Calculations on TlIn5S7 [P21/m] with DFT-r2SCAN yield an enthalpy of formation of -0.74 eV/atom.